Calculated properties

Formula; Space group; Theory; Reflectance at a wavelength of 450 nm [%]; Reflectance at a wavelength of 550 nm [%]; Reflectance at a wavelength of 633 nm [%]; Reflectance at a wavelength of 650 nm [%]
orthorhombic intermetallic Ca2LaAu2; Pmmn; r²SCAN; 51; 69; 66; 65